First-principles data

When K3Cl2Br (space group I4/mmm) (+3% uniaxial strain along [110], other dimensions held) is calculated with PBEsol, the average distance from each atom to its closest neighbor is 3.129 Å, the shortest Cl nearest-neighbour distance is 3.103 Å and the longest Cl–neighbour distance in the first coordination sphere is 3.278 Å.
When LuYTa2O8 (space group C2) (on the lattice of LaYTa2O8) is calculated with PBEsol, the average distance from each atom to its closest neighbor is 1.978 Å and the average Lu-site bond length (8 nearest neighbors) is 2.390 Å.
When Pd2NiSn (space group Pmmn) (on the lattice of Ag2NiSn) is calculated with PBEsol, the average distance from each atom to its closest neighbor is 2.740 Å and the average Pd-site bond length (12 nearest neighbors) is 2.837 Å.
We ran PBEsol on a free-standing 2D crystal of WSSe and found that its average distance from each atom to its closest neighbor is 2.455 Å, its out-of-plane distance between the outermost atoms is 3.343 Å, its unit-cell edge length a is 3.172 Å and its average W-site bond length (6 nearest neighbors) is 2.481 Å.
We ran PBE on PbGe (space group I-4m2, No. 119) (cell parameters taken from PbSn) and found that its average distance from each atom to its closest neighbor is 3.167 Å and its average Ge-site bond length (6 nearest neighbors) is 3.213 Å.
When TiCoCuNi (space group P4mm) (on the lattice of TiCoCuAl) is calculated with PBEsol, the average distance from each atom to its closest neighbor is 2.490 Å and the average Ni-site bond length (13 nearest neighbors) is 2.626 Å.
When a free-standing 2D crystal of NbTe2 is calculated with PBEsol, the average distance from each atom to its closest neighbor is 2.781 Å, the out-of-plane distance between the outermost atoms is 3.684 Å, the unit-cell edge length a is 3.609 Å and the average Nb-site bond length (6 nearest neighbors) is 2.781 Å.
We ran PBEsol on TiNbSi2 (space group Immm, No. 71) ((001) plane strained biaxially by +1%, remaining dimensions unchanged) and found that its average distance from each atom to its closest neighbor is 2.578 Å, its shortest Si nearest-neighbour distance is 2.566 Å and its longest Si–neighbour distance in the first coordination sphere is 2.959 Å.
When Al5N2PAs2 (space group R3m, No. 160) (-2.4% uniaxial deformation along [0001], cell otherwise fixed) is calculated with PBE, the average distance from each atom to its closest neighbor is 2.122 Å, the shortest As nearest-neighbour distance is 2.336 Å and the longest As–neighbour distance in the first coordination sphere is 2.404 Å.
We ran PBE on BeCdO2 (space group P3m1, No. 156) (cell parameters taken from BeZnO2) and found that its average distance from each atom to its closest neighbor is 1.733 Å and its average Cd-site bond length (4 nearest neighbors) is 2.053 Å.
When TiGeO4 (space group P21/c) (on the lattice of SnGeO4) is calculated with PBE, the average distance from each atom to its closest neighbor is 1.973 Å and the average Ti-site bond length (6 nearest neighbors) is 2.026 Å.
We ran PBE on CoPtAl2 (space group P4/mmm, No. 123) (cell parameters taken from CoNiAl2) and found that its average distance from each atom to its closest neighbor is 2.457 Å and its average Pt-site bond length (8 nearest neighbors) is 2.569 Å.
We ran PBEsol on Sn4Ge2Se3Te3 (space group P3m1, No. 156) (shear strain of +4.5% between the [0001] and [11-20] directions) and found that its average distance from each atom to its closest neighbor is 2.850 Å, its shortest Te nearest-neighbour distance is 2.828 Å and its longest Te–neighbour distance in the first coordination sphere is 3.346 Å.
We ran PBEsol on PtAg3 (space group Pm-3m, No. 221) ((001) plane strained biaxially by +2.25%, remaining dimensions unchanged) and found that its average distance from each atom to its closest neighbor is 2.866 Å, its shortest Ag nearest-neighbour distance is 2.866 Å and its longest Ag–neighbour distance in the first coordination sphere is 2.898 Å.
When a free-standing 2D crystal of WZrTiS6 is calculated with PBE, the average distance from each atom to its closest neighbor is 2.451 Å, the out-of-plane distance between the outermost atoms is 2.988 Å, the unit-cell edge length a is 5.927 Å and the average W-site bond length (6 nearest neighbors) is 2.437 Å.
When HfZrGe2O8 (space group I-4, No. 82) (cell parameters taken from HfZrSi2O8) is calculated with PBE, the average distance from each atom to its closest neighbor is 1.819 Å and the average Ge-site bond length (4 nearest neighbors) is 1.763 Å.
When LiCoSc2 (space group Fm-3m, No. 225) (cell parameters taken from LiRhSc2) is calculated with PBEsol, the average distance from each atom to its closest neighbor is 2.807 Å and the average Co-site bond length (8 nearest neighbors) is 2.807 Å.
We ran PBE+D3(BJ) on GaTe (space group P63/mmc, No. 194) (cell parameters taken from GaSe) and found that its average distance from each atom to its closest neighbor is 2.471 Å and its average Te-site bond length (3 nearest neighbors) is 2.580 Å.
When Ru2Co3Ni3 (space group P-4m2) (on the lattice of Fe2Co3Ni3) is calculated with PBEsol, the average distance from each atom to its closest neighbor is 2.456 Å and the average Ru-site bond length (12 nearest neighbors) is 2.465 Å.
When alpha-Ti (space group P63/mmc) (-2.4% biaxial strain in the (0001) plane, other dimensions held) is calculated with PBE, the average distance from each atom to its closest neighbor is 2.855 Å, the shortest Ti nearest-neighbour distance is 2.855 Å and the longest Ti–neighbour distance in the first coordination sphere is 2.868 Å.
We ran PBEsol on Co3Cu (space group I4/mmm, No. 139) ((110) plane strained biaxially by +1.6%, remaining dimensions unchanged) and found that its average distance from each atom to its closest neighbor is 2.478 Å, its shortest Co nearest-neighbour distance is 2.478 Å and its longest Co–neighbour distance in the first coordination sphere is 2.518 Å.
We ran PBE on PbHg2S2Se (space group P3m1, No. 156) (cell parameters taken from PbCd2S2Se) and found that its average distance from each atom to its closest neighbor is 2.655 Å and its average Hg-site bond length (4 nearest neighbors) is 2.646 Å.
We ran LDA on SrPbTiSnO6 (space group Pmm2) (+3% biaxial strain in the (001) plane, other dimensions held) and found that its average distance from each atom to its closest neighbor is 2.066 Å, its shortest Sr nearest-neighbour distance is 2.652 Å and its longest Sr–neighbour distance in the first coordination sphere is 3.052 Å.
We ran PBE on NbMo (space group Pm-3m, No. 221) (cell parameters taken from TaNb) and found that its average distance from each atom to its closest neighbor is 2.869 Å and its average Mo-site bond length (8 nearest neighbors) is 2.869 Å.